First-principles data

When tetragonal MoFeNi2 (space group P4/mmm) is calculated with GGA-PBE (remark: without LO-TO splitting), the highest-frequency Γ mode without LO–TO splitting is 265 cm⁻¹.
We ran GGA-PBE on MoWSe4 (space group P-3m1) and found that its average electron effective mass is 0.52 m₀.